Simulation summary

added carbon atom in amorphous WSi$_{2}$, mean of the supercells, without zero-point correction; r2SCAN (remark: not checked against measurements; a cell of the glass isn't fully settled; a learned potential made the glass); solution energy at the most stable site (per atom, from diamond) 0.37 eV